Calculated properties

CuY3Mg3Si2 [P-62m] / DFT-r2SCAN / mean density of states in a window of roughly ±0.2 eV centred on EF 0.256 states/eV per atom